Computed values

Within DFT (r2SCAN), Al₃Ni₂Pt (P3m1) ((10-10) biaxial strain, ε_∥ = +1%, ε_⊥ = 0) is found to have a density of states within about 0.2 eV of the Fermi energy of 0.472 states/eV per atom, a strain energy E_s of 2.986 meV atom⁻¹ and an average in-plane stress (tensile positive) of 3.514 GPa. Co₇Ge (Pmm2) was studied in AM05, where its density of states within about 0.2 eV of the Fermi energy equals 1.193 states/eV per atom, its degree of spin polarisation around E_F equals -62.61 % and its highest spin magnetic moment among all atomic sites equals 1.600 μ_B. Within rVV10, HfMoS₆Sn (P3m1) (at 6 GPa) is found to have a density of states within about 0.2 eV of the Fermi energy of 0.220 states/eV per atom. AgCu₄PtSn₂ (Pmm2) (using the AgCu₄NiSn₂ cell parameters) was studied in DFT (r2SCAN), where its density of states within about 0.2 eV of the Fermi energy equals 0.285 states/eV per atom.